DFT results

1. ordered PdIn0.75Al0.25 in P4/mmm: r²SCAN+SOC (remark: doubtful: it includes the strain energy of another functional's geometry) ΔH_f -0.64 eV per atom
2. Cu4Ga3YO8 in C2/m: SevenNet-l3i5 (machine-learned potential) V/N 12.4 Å³/atom
3. Pt3CaB in P-6m2, neutral interstitial O atom, 30-atom cell: HSE12s DOS within ~0.4 eV of E_F 0.218 states/eV per atom
4. AuPtW in P4/nmm, (100) slab, 4.2 Å film: r²SCAN+SOC (remark: doubtful) DOS within ~0.2 eV of E_F 0.721 states/eV per atom
5. VRh8 in I4/mmm: LDA DOS within ~0.2 eV of E_F 1.112 states/eV per atom
6. NbP4 in C2/c: r²SCAN mass per unit volume 4.148 g/cm3, nearest-neighbor distance averaged over all atoms 2.263 Å, unit-cell parameter a 5.395 Å, lattice constant b 11.48 Å, unit-cell parameter c 5.993 Å, conventional unit-cell parameter β 110.8 °
7. Mo4WV3 in P4/mmm, neutral vacancy on the W sublattice, 32-atom cell: HSE06 DOS within ~0.4 eV of E_F 0.589 states/eV per atom
8. Ni3Pd3Co in R3m, (11-20) slab, 5.2 Å film: MACE-MPA-0 (machine-learned potential) surface energy per unit area 1.77 J/m²